Calculated properties

hexafluorobutadiene adsorbed on bare GaN(10-10), intact molecule, surface coverage 1.01 nm^-2
functional: r2SCAN+rVV10
remark: not checked against measurements
binding energy to the surface (negative if bound): -3.56 eV

Co(CO)4 adsorbed on Al/Co-terminated CoAl(110) precovered with 3.3 C2H5 per nm², 0.91 nm² cell
functional: rev-vdW-DF2
remark: this method missed its lab check on clean surfaces; it may split as it lands
ΔE<sub>ads</sub> (negative for stable adsorption): -4.13 eV

RhCp(CO)2 adsorbed on Rh(111) precovered with 7.6 CO per nm², simulation cell of 1.57 nm² in the surface plane
functional: optB88-vdW//rev-vdW-DF2
remark: the same calculation in rev-vdW-DF2 missed its lab check on clean surfaces
ΔE<sub>ads</sub> (negative for stable adsorption): -2.91 eV

Ni(EtCp)2 adsorbed on Ni/Si-terminated NiSi(111) precovered with 1.3 (EtCp) per nm², 1.54 nm² cell
functional: r2SCAN+rVV10//rev-vdW-DF2
remark: the same calculation in rev-vdW-DF2 missed its lab check on clean surfaces
ΔE<sub>ads</sub> (negative for stable adsorption): -1.89 eV
coverage-induced change in adsorption energy from the clean surface (positive if weaker): 0.14 eV

aniline adsorbed on hydroxylated α-Al2O3(0001), with 5.1 terminal OH and 5.1 bridging OH per nm², intact molecule, surface coverage 0.73 nm^-2
functional: HSE06-D3//r2SCAN+rVV10
remark: not checked against measurements; at best metastable, as a reacted form is lower in r2SCAN+rVV10; a bond of the surface opens
binding energy to the surface (negative if bound): -1.21 eV

TaF5 adsorbed on Al-terminated Al3Ta(110) precovered with 15.1 F per nm², 1.4 nm² cell
functional: r2SCAN+rVV10//rev-vdW-DF2
remark: the same calculation in rev-vdW-DF2 missed its lab check on clean surfaces; the surface itself rearranges; the layer rearranges into a lower form than its reference; an adsorbed state may be short-lived; the layer has a lower arrangement that the search missed; the search may have missed a lower arrangement of the layer; may include a further rebuilding of the surface
ΔE<sub>ads</sub> (negative for stable adsorption): -0.37 eV

SiMe3Cl adsorbed on hydroxylated monoclinic ZrO2(-111), with 2.3 terminal OH, 2.3 bridging OH and 2.3 H2O per nm², coverage 0.75 per nm², intact
functional: HSE06-D3//r2SCAN+rVV10
remark: not checked against measurements; at best metastable, as a reacted form is lower in r2SCAN+rVV10
binding energy to the surface (negative if bound): -0.79 eV

CH3OH adsorbed on Ru(0001) precovered with 9.8 CO per nm², 1.02 nm² cell
functional: optB88-vdW//rev-vdW-DF2
remark: the same calculation in rev-vdW-DF2 missed its lab check on clean surfaces
ΔE<sub>ads</sub> (negative for stable adsorption): -1.11 eV
coverage-induced change in adsorption energy from the clean surface (positive if weaker): -0.33 eV

Mg(η5-C5H5)2 on clean molybdenum (110), intact molecule, surface coverage 0.89 nm^-2
functional: rev-vdW-DF2
remark: the same calculation in r2SCAN+rVV10 missed its lab check; partly dissociated, with a bond stretched by over 18%
binding energy to the surface (negative if bound): -3.18 eV

NiI<sub>2</sub> adsorbed on the Al-terminated Ni<sub>2</sub>Al<sub>3</sub>(10-11) surface
functional: r2SCAN+rVV10//rev-vdW-DF2
remark: the same calculation in rev-vdW-DF2 missed its lab check
ΔE<sub>ads</sub> (negative for stable adsorption): -5.52 eV
formation energy relative to Ni(s), HI(g) and H<sub>2</sub>(g): -4.94 eV

Al(N(CH3)2)3 adsorbed on Al-terminated RuAl(100) precovered with 11.2 F per nm², 1.61 nm² cell
functional: rev-vdW-DF2
remark: this method missed its lab check on clean surfaces; the layer rearranges into a higher form than its reference, and a lower one may exist; the search may have missed a lower arrangement of the layer
ΔE<sub>ads</sub> (negative for stable adsorption): -3.35 eV

adsorbed SiH<sub>3</sub>CH<sub>3</sub> on CoSi(100) (mixed Co/Si termination, 13.7 Si/nm² preadsorbed), simulation cell of 1.17 nm² in the surface plane
functional: r2SCAN+rVV10//rev-vdW-DF2
remark: the same calculation in rev-vdW-DF2 missed its lab check on clean surfaces; the slab's lower magnetic state isn't used
ΔE<sub>ads</sub> (negative for stable adsorption): -0.33 eV